Formula & System & Functional & Remark & Result \\
\hline
GaP & gallium–phosphorus divacancy, charge -2, atom: P with 3 Ga at 2.31 to 2.32 Å, 2.1 Å from the defect & r2SCAN & - & net Bader charge on P in the ground state -0.70 e; change in P Bader charge relative to the perfect crystal 0.10 e \\
bare InP (110) substrate & surface P atom (bonded to 3 In, and to Si of the adsorbate; 0.4 Å below the adsorbate-free surface's top heavy atom) beside reacted SiCl4 (split into Cl3Si (on P) and Cl (on In)), coverage 0.68 per nm² & r2SCAN on r2SCAN+rVV10 geometries & other products may be lower & P Bader charge (ground state) -1.18 e; Bader charge on P in the core-hole state, including the charge of the hole -1.12 e \\